VSnS₄, sheet, both in-plane lattice constants changed by +2% by DFT (PBEsol) → work function 6.04 eV
Fe7Si4 in P-6m2 by DFT (PBE) → density 6.394 g/cm³, mean distance to the nearest neighbour 2.317 Å, lattice constant a 3.936 Å, lattice constant c 9.742 Å, mean distance from the Si site to its first shell of neighbours 2.485 Å
La2IrSn4 in Amm2, +1% biaxial strain in the (010) plane by DFT (PBE) → volume 27.6 Å³ per atom
HfNi2Si2 in I4/mmm, +3% biaxial strain in the (100) plane by DFT (PBEsol) → density of states within about 0.2 eV of the Fermi level 0.565 states/eV per atom, energy relative to the unstrained cell 19.46 meV/atom, mean in-plane stress, positive in tension 7.580 GPa
Sn6S5Se in P-3m1 by MACE-MPA-0 (machine-learned potential) → formation energy -0.41 eV per atom
V3PdHg8 in P4/mmm by DFT (PBE) → density 12.81 g/cm³, mean distance to the nearest neighbour 2.996 Å, lattice constant a 4.332 Å, lattice constant c 12.88 Å, mean distance from the Hg site to its 12 nearest neighbours 3.065 Å
monoclinic TiW in P2₁/m, +1.5% biaxial strain parallel to (001), zero out-of-plane strain by EAM (force field) → energy relative to the unstrained cell 9.940 meV/atom, mean in-plane stress, positive in tension 6.110 GPa
monoclinic HfNbIr₂O₈ in C2/m, +2% uniaxial deformation along [001] by DFT (PBE) → volume 11.7 Å³ per atom
trigonal MgZnO₂ in P3m1, +2% biaxial strain parallel to (101̄0), zero out-of-plane strain by DFT (PBE) → mean distance to the nearest neighbour 2.020 Å, shortest distance from Zn to its first shell of neighbours 2.033 Å, longest distance from Zn to its first shell of neighbours 2.036 Å
CuPt-ordered GaAlAs₂ by DFT (PBE) → density 4.325 g/cm³, mean distance to the nearest neighbour 2.484 Å, lattice constant a 4.061 Å, lattice constant c 19.89 Å, mean distance from the As site to its 4 nearest neighbours 2.486 Å
4H-GeC in P6₃mc, P63mc starting geometry by MACE-MPA-0 (machine-learned potential) → volume 12.4 Å³ per atom
trigonal Ta₃B₂Si in P3̄m1, +0.8% uniaxial deformation along [0001] by DFT-LDA → volume 13.3 Å³ per atom
orthorhombic Cs₂Pb₂Br₅I in Cmmm by DFT (PBEsol) → formation energy -1.37 eV per atom
orthorhombic Hf₂VNbSi₄ in Pmmm by r2SCAN meta-GGA → computed band gap 0.00 eV
tetragonal ScNbO₄ in P4̄m2 by MS2 (remark: doubtful: it includes the strain energy of another functional's geometry) → formation energy -3.05 eV per atom
trigonal InAlN₂ in P3m1, +1% biaxial strain parallel to (0001), zero out-of-plane strain by GW (G₀W₀@PBEsol) → computed band gap 1.89 eV [lab value: Al0.5In0.5N (alloy, wurtzite, P63mc): optical gap 2.56 eV (film, sputtered on sapphire, degenerate n-type 10^20-10^21 cm-3, Burstein-Moss shifted)]